{"compound": "polar orthorhombic (Pca21) Hf0.5Zr0.5O2 with Ba on 3.12% of the cation sites and compensating vacancies on 1.56% of the O sites", "system": "(001) film at 0% biaxial strain, one quasi-random Zr16Hf15BaO63 cell", "method": "r2SCAN+rVV10", "average polar anion displacement relative to the fluorite structure [angstrom]": 0.289}